| Compound | Space group | Case | Theory | Remark | Result |
|---|---|---|---|---|---|
| MoTlOCl₄ | - | substitutional P on the O site in a sheet, 1 out of 4 | HSE03 | - | ionization potential (IP) 7.20 eV |
| tantalum tungsten oxide Ta₂WO₆ | #136 | - | DFT (PBEsol) | - | lowest zone-center optical phonon frequency (negative if imaginary) 87.36 cm^-1 |
| hafnium molybdenum nitride HfMoN₂ | #62 | (100) facet, 13.6 Å thick film | HSE06 hybrid DFT | - | workfunction 4.45 eV |
| cesium technetium bromide Cs₂TcBr₆ | #225 | (110) facet, 3.7 Å thick film | r2SCAN+SOC | doubtful: the average over energy may be far from the value at the Fermi level itself, and can even change the other way | density of states within about 0.2 eV of the Fermi energy 1.507 states/eV per atom |